## AlPd₃ (Pm3̄m, No. 221)
PET-MAD-S 1.6 (machine-learned potential) results
shear modulus (Hill average): 62.51 GPa
Young's modulus (Hill average): 165.8 GPa
elastic constant C11: 207.1 GPa
elastic constant C12: 134.6 GPa
elastic constant C44: 90.06 GPa
Poisson's ratio (Hill average): 0.326

## BiAlTe (Pnma, No. 62)
PET-OMat-S (machine-learned potential) results
remark: doubtful: it relaxed to a cell whose proportions differ from the given one's by over 8%
bulk modulus: 20 GPa

## C₄H₁₆Cl₆N₂Pt (Immm, No. 71), -1.6% axial strain in the [100] direction
r2SCAN+rVV10 results
remark: doubtful
hole mass (harmonic mean over directions): 4.659 m_e

## CrCsTe₂ (R3m, No. 160), under 1 GPa pressure
DFT-LDA results
largest spin moment on one atom: 2.777 μB
magnetocrystalline anisotropy (positive for an easy axis): 0.066 meV/atom
magnetocrystalline anisotropy per volume (positive for an easy axis): 0.364 MJ/m³
orbital moment of the most magnetic element: 0.051 μB